Crystal, Space group, Case, Method, Electron work function [eV]
IrZn3(221) slab, "Pm-3m, #221", -, r2SCAN, 4.39
Sc3SnO(201) slab, "P4/mbm, #127", -, r2SCAN, 3.94
Ho3TlN(211) slab, "Pm-3m, #221", -, r2SCAN, 2.95
ZrFeSi(112) slab, "Pnma, #62", -, r²SCAN+rVV10, 4.28
NbGe2, P6222, (10-11) surface, r2SCAN, 4.56
Mg2PtCu3(01-12) slab, "R-3m, #166", -, r2SCAN, 4.05
Ca2Ag12Ga5(10-10) slab, "R-3m, #166", -, r2SCAN, 4.18
Gd3MgO, Pm-3m, (110) surface, r2SCAN, 3.07
HfTa2C3(010) slab, "Immm, #71", -, r2SCAN, 3.34
MnFe2Ge3, Cmmm, (041) surface, r2SCAN, 4.50
Pb3Se4, R-3m, (11-26) surface, r²SCAN+rVV10, 4.76
YMn2Ge2(103) slab, "I4/mmm, #139", no spin, r2SCAN, 4.11